{"compound": "LiIn2BiSe2", "space_group": "I-4m2", "method": "r²SCAN", "lattice parameter a [Å]": 4.455, "cell length c [Å]": 18.18, "ρ_calc [g cm⁻³]": 5.555, "mean nearest-neighbour distance [Å]": 2.652, "average distance d_avg from Se to the 4 nearest atoms [Å]": 2.621}
{"compound": "IrPdSi", "space_group": "F-43m", "method": "r²SCAN", "lattice parameter a [Å]": 5.627}
{"compound": "luzonite Cu3AsS4", "system": "phosphorus substituting for arsenic (PAs), 1/4 substitution", "method": "r²SCAN", "lattice parameter a [Å]": 5.244, "cell length c [Å]": 10.41, "average of the 4 shortest interatomic distances from the doping site [Å]": 2.105, "relative change in mean atomic volume [%]": -1.280}
{"compound": "MoPt6Ni5", "space_group": "Cmmm", "method": "PBEsol", "lattice parameter a [Å]": 3.798, "unit-cell edge length b [Å]": 11.37, "cell length c [Å]": 7.320}
{"compound": "AgCu2PS4", "space_group": "Pmn21", "system": "Mn substituting for P, 1 in 4", "method": "r²SCAN", "lattice parameter a [Å]": 7.621, "unit-cell edge length b [Å]": 6.301, "cell length c [Å]": 6.192, "average of the 4 shortest interatomic distances from the doping site [Å]": 2.175, "relative change in mean atomic volume [%]": 0.656}
{"compound": "PtAu", "space_group": "Cmmm", "method": "r²SCAN", "lattice parameter a [Å]": 2.786, "unit-cell edge length b [Å]": 4.848, "cell length c [Å]": 4.884, "ρ_calc [g cm⁻³]": 19.74, "mean nearest-neighbour distance [Å]": 2.786, "separation of the closest pair of atoms [Å]": 2.786}
{"compound": "Fe3Co3Ni2", "space_group": "R-3m", "system": "platinum substituting for nickel (PtNi), x_Pt = 12.5%", "method": "r²SCAN", "lattice parameter a [Å]": 2.533, "cell length c [Å]": 49.06, "average of the 12 shortest interatomic distances from the doping site [Å]": 2.551, "relative change in mean atomic volume [%]": 1.750}
{"compound": "ordered PbS0.25Se0.75", "space_group": "Imm2", "method": "PBEsol", "lattice parameter a [Å]": 6.056, "unit-cell edge length b [Å]": 12.11, "cell length c [Å]": 6.057}
{"compound": "Pt3Ag3Te8", "space_group": "R-3m", "method": "r²SCAN", "lattice parameter a [Å]": 8.178, "cell length c [Å]": 20.02}
{"compound": "Sr2Ag", "space_group": "Pnma", "method": "r²SCAN", "lattice parameter a [Å]": 9.058, "unit-cell edge length b [Å]": 4.409, "cell length c [Å]": 11.54, "ρ_calc [g cm⁻³]": 4.079, "mean nearest-neighbour distance [Å]": 3.322, "separation of the closest pair of atoms [Å]": 3.305}
{"compound": "CsRbSn2O3", "space_group": "R-3m", "method": "r²SCAN", "lattice parameter a [Å]": 6.139, "cell length c [Å]": 16.15}
{"compound": "Sn4Ge4S3Se5", "space_group": "Pm", "system": "nitrogen substituting for sulfur (NS) (site 2 of 3), 1/6 substitution", "method": "r²SCAN+rVV10", "lattice parameter a [Å]": 9.058, "unit-cell edge length b [Å]": 3.845, "cell length c [Å]": 10.99, "average of the 3 shortest interatomic distances from the doping site [Å]": 1.996, "relative change in mean atomic volume [%]": -2.232}